Computed values

At the r2SCAN+rVV10 level, the (111) facet of Fe₅Ge₂ (#12) shows a surface energy of 1.80 J/m².
According to r2SCAN+rVV10, the (001) surface of ZnSnAsP (I212121) has a surface energy of 0.88 J/m².
According to r²SCAN, the (001) facet of ScSbTe₃ (#62) has a surface energy of 0.06 J/m².
At the GGA-PBEsol level, the (011̄5) facet of Y₄GeS₃ (#166) shows a surface energy of 0.95 J/m².
According to r2SCAN+rVV10, the (111) facet of chalcopyrite CuGaS₂ (#122) (remark: may be polar) has a surface energy of 0.90 J/m².
At the r2SCAN+rVV10 level, the (0001) facet of γ-Pb₃V₂O₈ shows a surface energy of 0.50 J/m².
According to r²SCAN, the (151) facet of Mn₅Fe (#65) has a surface energy of 2.00 J/m².
At the r²SCAN level, the (10-10) surface of LiSrP (P63/mmc) shows a surface energy of 0.69 J/m².
According to r²SCAN, the (203) facet of MgHf₂N₃ (#62) has a surface energy of 1.53 J/m².
At the r²SCAN level, the (0001) surface of Ba3SrSn2O6 (P-3m1) shows a surface energy of 0.51 J/m².
According to r²SCAN, the (105) facet of Ba₂Cu₆P₅ (#139) has a surface energy of 0.72 J/m².
At the r²SCAN level, the (011) facet of ZrIrZn (#63) shows a surface energy of 1.80 J/m².
At the r²SCAN level, the (113) facet of Fe₃Pd₈ (#12) shows a surface energy of 1.60 J/m².
According to r²SCAN, the (110) facet of HfSi₂O₆ (#15) has a surface energy of 1.02 J/m².
At the r²SCAN level, the (001) facet of Ba₄In₆O₁₃ (#45) (remark: perhaps lowered by a distortion) shows a surface energy of 1.06 J/m².
According to r2SCAN+rVV10, the (112) facet of Cs₂(N₃)Cl (#127) has a surface energy of 0.25 J/m².
At the r²SCAN level, the (111) surface of TiGeF6 (Fm-3m) (remark: perhaps lowered by a distortion) shows a surface energy of 0.03 J/m².
At the r²SCAN level, the (130) facet of HfWO₄ (#65) shows a surface energy of 1.42 J/m².
At the r²SCAN level, the (211) facet of L10 TiRh shows a surface energy of 2.07 J/m².
At the r²SCAN level, the (202̄3) facet of Ti₄GeN₃ (#194) shows a surface energy of 1.89 J/m².
At the r2SCAN+rVV10 level, the (130) surface of CsLuCdTe3 (Cmcm) shows a surface energy of 0.39 J/m².
According to r²SCAN, the (101̄0) facet of Zr₅Sn₄ (#193) has a surface energy of 1.42 J/m².
At the r²SCAN level, the (10-10) surface of CsBrF6 (R-3) shows a surface energy of 0.10 J/m².
At the r²SCAN level, the (202̄1) facet of CaMg₂Sb₂ (#164) shows a surface energy of 0.62 J/m².